| Crystal | Case | Method | Remark | ΔE vs. bulk m-phase (P21/c) and free H$_2$O at 0 K [meV per cation] |
|---|---|---|---|---|
| T-phase (P42/nmc) HfO$_2$ (100) film with 8 layers of metal ions and vacuum on both sides | Miller indices referred to a 3.6 × 3.6 × 5.2 Å cell, 3 H$_2$O adsorbed per 37 Å² surface cell on each side | LDA on r2SCAN+rVV10 geometries | not checked against measurements; it may have no barrier to the lower form; only metastable | -39.8 |